According to r2SCAN, Li3S4Sb (P-43m, No. 215) (-0.5% (001) biaxial strain) has a density ρ of 2.607 g cm⁻³, an avg. NN distance r_NN of 2.382 angstrom, a minimum distance from Sb to its nearest neighbors of 2.354 angstrom, a longest Sb–neighbour distance in the first coordination sphere of 2.354 angstrom and a strain perpendicular to the (001) plane of 0.562 %.
At the HSE06+D3 level, Br2H5N (Imm2, No. 44) shows a density ρ of 2.297 g cm⁻³, an avg. NN distance r_NN of 1.273 angstrom, a unit cell dimension a of 5.837 angstrom, a b of 6.131 angstrom, a unit cell dimension c of 7.227 angstrom and an average distance from the Br site to its first coordination shell of 1.772 angstrom.
According to PBEsol, Al2CuTi3 (P3m1, No. 156) has a density ρ of 4.624 g cm⁻³, an avg. NN distance r_NN of 2.722 angstrom, a unit cell dimension a of 2.871 angstrom, a unit cell dimension c of 13.13 angstrom and an average distance from the Ti site to its 12 nearest neighbors of 2.807 angstrom.
At the r2SCAN level, Hf3ON (R3m) shows a density ρ of 13.52 g cm⁻³, an avg. NN distance r_NN of 2.264 angstrom, a unit cell dimension a of 3.216 angstrom and an average distance from the O site to its 6 nearest neighbors of 2.307 angstrom.
At the r2SCAN level, TiVGe4 (F222) shows a density ρ of 7.127 g cm⁻³, an avg. NN distance r_NN of 2.588 angstrom, a unit cell dimension a of 4.925 angstrom, a b of 8.507 angstrom, a unit cell dimension c of 8.660 angstrom and an average distance from the V site to its 10 nearest neighbors of 2.741 angstrom.
According to PBEsol, BrClH4O2Zn (Cm, No. 8) has a density ρ of 3.076 g cm⁻³, an avg. NN distance r_NN of 1.384 angstrom, a unit cell dimension a of 7.590 angstrom, a b of 8.571 angstrom, a unit cell dimension c of 3.667 angstrom and a conventional unit cell angle β of 101.2 deg.
According to r2SCAN+D3(BJ), MgTe4Tl2 (R-3m, No. 166) has a density ρ of 6.365 g cm⁻³, an avg. NN distance r_NN of 2.842 angstrom, a unit cell dimension a of 4.442 angstrom, a unit cell dimension c of 43.20 angstrom and an average distance from the Te site to its first coordination shell of 2.903 angstrom.
At the r2SCAN level, ordered Ba0.5Sr0.5SnS2 (P2/m, No. 10) shows a density ρ of 4.410 g cm⁻³, an avg. NN distance r_NN of 2.991 angstrom, a unit cell dimension a of 7.406 angstrom, a b of 4.285 angstrom, a unit cell dimension c of 7.433 angstrom and a conventional unit cell angle β of 109.5 deg.
At the r2SCAN level, BaCuLaS4 (I4mm, No. 107) shows a density ρ of 4.929 g cm⁻³, an avg. NN distance r_NN of 2.638 angstrom, a unit cell dimension a of 4.322 angstrom, a unit cell dimension c of 16.88 angstrom and an average distance from the S site to its first coordination shell of 2.528 angstrom.
At the r2SCAN level, ordered In0.25Al0.75P0.75Sb0.25 (P3m1, No. 156) shows a density ρ of 3.568 g cm⁻³, an avg. NN distance r_NN of 2.436 angstrom, a unit cell dimension a of 4.057 angstrom, a unit cell dimension c of 13.40 angstrom and an average distance from the In site to its 4 nearest neighbors of 2.532 angstrom.
According to r2SCAN, MoRhTa6 (Cmmm, No. 65) has a density ρ of 15.69 g cm⁻³, an avg. NN distance r_NN of 2.788 angstrom, a unit cell dimension a of 6.459 angstrom, a b of 9.236 angstrom, a unit cell dimension c of 4.557 angstrom and an average distance from the Ta site to its first coordination shell of 2.892 angstrom.
According to r2SCAN, Al2BIn2Sb5 (Imm2, No. 44) has a density ρ of 5.174 g cm⁻³, an avg. NN distance r_NN of 2.560 angstrom, a unit cell dimension a of 4.324 angstrom, a b of 21.61 angstrom, a unit cell dimension c of 6.205 angstrom and an average distance from the B site to its 4 nearest neighbors of 2.391 angstrom.